Simulation summary

## ferrierite-type SiO2 at 264 K and 3.5 bar
PBE-D3(BJ) results
E − E_quartz: 10.3 kJ/mol per T